Calculations on Li2PbSn in F-43m with MS0 yield a V/N of 23.4 Å³ per atom.

Calculations on In5Al3N4Sb4 in R3m with HSE yield a theoretical energy band gap of 0.00 eV.

With GGA-PBEsol, we obtain for BeZnSeTe in Pmm2 (-3% biaxial strain in the (010) plane) a theoretical energy band gap of 1.00 eV.

Calculations on CsLiO2 in C2/c with r²SCAN yield a V/N of 19.9 Å³ per atom.

With HSE12s, we obtain for a two-dimensional structure of Ge2SeTe a conduction-band effective mass of 0.10 m_0.

Calculations on SrPd2AsP3 in Imm2 (-0.8% biaxial strain in the (010) plane) with GGA-PBEsol yield a V/N of 19.6 Å³ per atom.

Calculations on C15 TiCo2 with HSE (remark: doubtful: it includes the strain energy of another functional's geometry) yield a ΔE_f of 0.27 eV per atom.

With r²SCAN, we obtain for IrCo2PdGa4 in C2 a total magnetic moment per atom of 0.29 μB per atom.

With SevenNet-l3i5 (machine-learned potential), we obtain for MgGa2SnN4 in Pmm2 (-3.6% uniaxial strain along [010]) an energy relative to the unstrained structure of 10.79 meV per atom and a uniaxial normal stress (compression negative) of -7.507 GPa.

Calculations on CaAgTeF in P4/nmm (-0.5% uniaxial strain along [001]) with HSE yield a length of lattice vector a of 4.181 angstrom, a unit-cell parameter c of 9.607 angstrom, a calculated density of 5.826 g/cm^3, a mean nearest-neighbour distance of 2.654 angstrom, a shortest Ca–neighbor distance in the first coordination shell of 2.416 angstrom and a maximum first-shell Ca–neighbour separation r_max of 2.416 angstrom.

With EV93, we obtain for LiLa2AgO2Se2 in P-4m2 a conduction-band effective mass of 0.42 m_0.

Calculations on TlAgPtF6 in P312 with GGA-PBEsol yield a shear modulus (VRH average) of 6.42 GPa, an isotropic Young's modulus in the Voigt–Reuss–Hill (VRH) scheme of 17.77 GPa, a single-crystal elastic constant C11 of 50.17 GPa, a single-crystal elastic constant C12 of 40.91 GPa and a single-crystal elastic constant C13 of 19.11 GPa.